Calculated properties

At the vdW-DF-cx level, TlGaBi2 (space group No. 115) (remark: doubtful) shows a DOS within ~0.2 eV of EF of 0.456 states/eV per atom and a ⟨vF⟩ of 7.256 10⁵ m/s. At the DFT-LDA level, In2PI (space group No. 187) (under 1 GPa pressure) shows a cell volume per atom of 33.5 Å³/atom. At the DFT (PBE) level, MoReSe4 (space group P-6m2) shows a net spin moment of 0.09 μB/atom. At the r2SCAN meta-GGA level, semi-Heusler MnCuSb (at the lattice parameters of MnPtSb) shows a DOS within ~0.2 eV of EF of 0.305 states/eV per atom, a ⟨vF⟩ of 6.069 10⁵ m/s, a spin polarization near the Fermi level of 11.71 %, a polycrystalline shear modulus in the Voigt-Reuss-Hill approximation of 32.42 GPa, a Hill Young's modulus EH of 82.62 GPa and an elastic modulus C11 of 90.37 GPa. At the r2SCAN meta-GGA level, RuCo2NiSi8 (space group No. 10) (-1.2% (100) biaxial strain) shows a DOS within ~0.4 eV of EF of 0.324 states/eV per atom. At the TPSS level, GeSi7C8 (space group Cm) (on the lattice of SnSi7C8) (remark: doubtful) shows an electron band mass of 0.34 m_e. At the HSE06 hybrid DFT level, Sn3Ge3Si2 (space group No. 156) (remark: doubtful: the step to a band edge, which was taken from another method's bands, may not hold here) shows a calculated Eg of 0.33 eV. At the HSE06@PBE level, 4H-SiC (-1.2% (0001) biaxial strain) shows a calculated smallest direct gap of 4.366 eV. When unstrained SiC (cubic, F-43m) is measured, the smallest direct gap is 6.0 eV (300 K). At the revPBE level, a 2D form of BSb shows a valence band maximum below the vacuum level of 4.31 eV. According to mBJ, PbSnHf2O6 (space group P4/mmm) (at 3 GPa) has a calculated Eg of 2.97 eV. At the DFT (PBEsol) level, InZnSiN3 (space group No. 9) (-1.2% (001) biaxial strain) shows an electron band mass of 0.23 m_e. According to DFT (PBEsol), RuPdZnPb (space group No. 99) (+1.6% equibiaxial strain in (001), other strain components zero) has a DOS within ~0.2 eV of EF of 0.453 states/eV per atom, a ⟨vF⟩ of 4.531 10⁵ m/s, a strain energy per atom of 8.265 meV/atom and an average in-plane stress (σxx + σyy)/2 (tensile > 0) of 4.936 GPa. At the PET-MAD-S 1.6 (machine-learned potential) level, a sheet of TaAsCl (+3.2% uniaxial strain along a shortest lattice vector, other dimensions held) shows a strain energy per atom of 5.206 meV/atom and an in-plane uniaxial stress (+ tensile, − compressive) of 1.539 N/m. According to PBE+D3(BJ), TiS2 (space group No. 164) (+2.4% equibiaxial strain in (0001), other strain components zero) (remark: doubtful) has a DOS within ~0.2 eV of EF of 0.143 states/eV per atom. At the DFT (PBE) level, double perovskite Ba2ScNbO6 shows a formation enthalpy of -3.13 eV/atom. At the DFT (PBE) level, In2AlNAs2 (space group No. 8) shows a cell volume per atom of 22.2 Å³/atom.